Calculated properties

r2SCAN meta-GGA run on Sc2PdAl8 [P4/mmm, No. 123] finished: magnitude of the Pd quadrupole coupling constant = 32.6 MHz, highest zero-field quadrupole resonance frequency of the Pd nuclei = 9.79 MHz
r2SCAN meta-GGA run on NbPtGe [Pnma, No. 62] finished: magnitude of the Ge quadrupole coupling constant = 11.2 MHz, highest zero-field quadrupole resonance frequency of the Ge nuclei = 1.85 MHz